crystal & symmetry & method & remark & calculated E$_{gap}$ [eV] \\
\hline
monoclinic TlPbMnBr$_{5}$ & C2/c, no. 15 & hybrid DFT (HSE06) & - & 4.01 \\
cubic CuNi$_{4}$S$_{8}$ & F$\bar{4}$3m, no. 216 & hybrid DFT (HSE06) & - & 0.00 \\
CsIrCl6 & R-3m & hybrid DFT (HSE06) & - & 0.49 \\
tetragonal Na$_{5}$TbMo$_{4}$O$_{16}$ & I4$_{1}$/a, no. 88 & hybrid DFT (HSE06) & 4f levels left out & 5.39 \\
BaSn2Sb2 & I4/mmm & hybrid DFT (HSE06) & - & 0.00 \\
monoclinic MnNb$_{2}$O$_{6}$ (manganese niobate) & C2/m, no. 12 & hybrid DFT (HSE06) & - & 3.77 \\
trigonal MgPaPuO$_{6}$ & P$\bar{3}$1c, no. 163 & hybrid DFT (HSE06) & - & 2.66 \\
monoclinic AlVW$_{2}$O$_{8}$ & P2/c, no. 13 & hybrid DFT (HSE06) & - & 1.47 \\
orthorhombic Ba$_{4}$AgO & Cmcm, no. 63 & DFT (r2SCAN) & - & 0.00 \\
BaAlPbH & P3m1 & hybrid DFT (HSE06) & - & 0.82 \\
hexagonal Nb$_{4}$VS$_{8}$ & P6$_{3}$/mmc, no. 194 & hybrid DFT (HSE06) & - & 0.00 \\
orthorhombic Ca$_{4}$AuSn$_{3}$ & Pmm2, no. 25 & DFT (r2SCAN) & - & 0.00 \\
trigonal ScNb$_{3}$In$_{2}$C$_{2}$ & P3m1, no. 156 & DFT (r2SCAN) & - & 0.00 \\
monoclinic AgCo$_{2}$GaF$_{8}$ & C2/m, no. 12 & hybrid DFT (HSE06) & - & 3.52 \\
monoclinic BaTlInAs$_{2}$ & C2/m, no. 12 & r2SCAN+rVV10 & - & 0.11 \\
orthorhombic Cr$_{2}$O$_{5}$ (dichromium pentoxide) & P2$_{1}$2$_{1}$2$_{1}$, no. 19 & hybrid DFT (HSE06) & - & 1.74 \\
rhombohedral Sr$_{4}$ZnRe$_{2}$O$_{12}$ & R$\bar{3}$m, no. 166 & hybrid DFT (HSE06) & - & 3.28 \\
Tl2YbP4O12 & I-4 & hybrid DFT (HSE06) & - & 1.65 \\
hexagonal Pt$_{2}$InSb & P$\bar{6}$m2, no. 187 & hybrid DFT (HSE06) & - & 0.00 \\
monoclinic LuWO$_{4}$ & P2/c, no. 13 & hybrid DFT (HSE06) & - & 1.54 \\
tetragonal MnCoNi$_{2}$ & P4/mmm, no. 123 & DFT (r2SCAN) & - & 0.00 \\
monoclinic Pd$_{2}$PtCu$_{2}$Au$_{2}$ & C2/m, no. 12 & hybrid DFT (HSE06) & - & 0.00 \\
monoclinic K$_{3}$TlIn$_{2}$Cl$_{6}$ & C2/m, no. 12 & hybrid DFT (HSE06) & - & 3.91 \\
rhombohedral Sc$_{4}$Ni$_{2}$PdZn & R$\bar{3}$m, no. 166 & DFT (r2SCAN) & - & 0.00 \\
monoclinic Cu$_{3}$(TeO$_{3}$)$_{2}$F$_{2}$ & C2/m, no. 12 & hybrid DFT (HSE06) & - & 3.15 \\
Rb3BiPu3S8 & R-3m & hybrid DFT (HSE06) & - & 0.00 \\
orthorhombic Na$_{2}$FeS$_{2}$ & Ibam, no. 72 & hybrid DFT (HSE06) & - & 2.27 \\
orthorhombic Cu$_{2}$O(AsO$_{4}$) & Pnnm, no. 58 & hybrid DFT (HSE06) & - & 0.35 \\
RbMnIBr2 & P21/m & hybrid DFT (HSE06) & - & 4.60 \\
tetragonal Ba$_{4}$Ce$_{3}$O$_{10}$ & I4/mmm, no. 139 & hybrid DFT (HSE06) & - & 4.34 \\
monoclinic GaTeI$_{7}$ & Pc, no. 7 & hybrid DFT (HSE06) & - & 2.43 \\
RbCe2O4 & Cmcm & hybrid DFT (HSE06) & - & 0.37 \\